| Formula | Space group | Functional | Calculated band gap [eV] |
|---|---|---|---|
| CuNi$_{3}$Te$_{8}$ | P$\bar{3}$m1 | r²SCAN+rVV10 | 0.00 |
| TlGa$_{11}$As$_{12}$ | P3m1 | HSE06 hybrid DFT | 1.01 |